Task: estimate the r2SCAN+rVV10 on rev-vdW-DF2 geometries result for an ordered monolayer of the alcohol C10H5F17O (R-OH → RO* + ½ H2, R = 1H,1H,2H,2H-perfluorodecyl) on clean Ni(111) (2.4 × 10¹⁴ molecules/cm², 1 per cell) (remark: not checked against measurements; uncertain by about 0.2 μB).
Answer: coating-induced spin moment change of the ferromagnetic slab -0.1 μB per molecule